When the reaction P-O + HCl → P-Cl + H-O of one molecule with one P-O bond in borophosphosilicate glass with three B and two P to 14 Si (modelled as Si28B6P4O75) (at one 1.56 Å bond picked as typical, with the attacked P bonded to 4 O, and the leaving O to 1 P and 1 Si at an angle of 138° to the bond, before the molecule comes) is calculated with r2SCAN+rVV10 (remark: the glass is a bond-switching model), the Bader charge of the attacked P is 3.77 e and the Bader charge of the leaving O is -1.59 e.